trigonal SrFeIrO$_6$(11$\bar{2}$1) slab (space group No. 149)
functional: r2SCAN
surface formation energy: 0.9 J m-2

pyrochlore calcium pyroniobate(331) slab
functional: r2SCAN
remark: may be polar
surface formation energy: 1.4 J m-2

tetragonal Y$_4$BiTe$_7$(112) slab (space group No. 115)
functional: r2SCAN+rVV10
surface formation energy: 0.5 J m-2

monoclinic AgCdGaTe$_3$(112) slab (space group No. 8)
functional: r2SCAN
surface formation energy: 0.3 J m-2

tetragonal Ca$_3$Ga$_2$Hf$_2$SiO$_{12}$(211) slab (space group No. 142)
functional: r2SCAN
surface formation energy: 1.8 J m-2

tetragonal Na$_3$RuH$_7$(001) slab (space group No. 136)
functional: r2SCAN
surface formation energy: 0.4 J m-2

cubic La$_2$Pd$_6$H(110) slab (space group No. 225)
functional: r2SCAN
surface formation energy: 1.2 J m-2

tetragonal ScZr$_4$N$_4$(110) slab (space group No. 87)
functional: r2SCAN
surface formation energy: 2.1 J m-2

orthorhombic Hg$_2$CdTe$_2$S(110) slab (space group No. 36)
functional: r2SCAN+rVV10
surface formation energy: 0.3 J m-2

Mn5Fe5Si6 (space group Amm2), (011) surface
functional: r2SCAN
surface formation energy: 2.0 J m-2

monoclinic tantalum(IV) iodide(011) slab (space group No. 12)
functional: r2SCAN+rVV10
surface formation energy: 0.2 J m-2

tetragonal ordered Mg$_{0.5}$Hg$_{0.5}$Te(110) slab (space group No. 122)
functional: r2SCAN+rVV10
surface formation energy: 0.3 J m-2

tetragonal Li$_3$YMg$_4$(110) slab (space group No. 123)
functional: r2SCAN
surface formation energy: 0.8 J m-2

gamma-molybdenum monocarbide(10$\bar{1}$0) slab (space group No. 187)
functional: r2SCAN
surface formation energy: 3.1 J m-2

rhombohedral Rb$_{12}$Au$_6$O(01$\bar{1}$2) slab (space group No. 148)
functional: r2SCAN+rVV10
surface formation energy: 0.2 J m-2

Sc2Te3 (space group R-3c), (0001) surface
functional: r2SCAN
surface formation energy: 0.0 J m-2

tetragonal Cr$_5$B$_3$(001) slab (space group No. 140), without spin polarization
functional: r2SCAN
surface formation energy: 3.6 J m-2

Sr2Ga (space group Pnma), (011) surface
functional: r2SCAN+rVV10
surface formation energy: 0.7 J m-2

orthorhombic Li$_2$CdI$_4$(211) slab (space group No. 62)
functional: r2SCAN+rVV10
remark: perhaps lowered by a distortion
surface formation energy: 0.2 J m-2

tetragonal Pd$_5$Cd$_2$In(100) slab (space group No. 139)
functional: r2SCAN+rVV10
surface formation energy: 1.6 J m-2

monoclinic Ag$_5$Al$_3$(31$\bar{1}$) slab (space group No. 12)
functional: r2SCAN
surface formation energy: 0.8 J m-2

Ca4Bi3 (space group I-43d), (611) surface
functional: r2SCAN
surface formation energy: 0.6 J m-2

tetragonal SrMnAsF(102) slab (space group No. 129)
functional: r2SCAN
surface formation energy: 0.7 J m-2

cubic Li$_4$MgPd$_6$Ag$_4$Si$_{16}$(111) slab (space group No. 216)
functional: r2SCAN
surface formation energy: 1.0 J m-2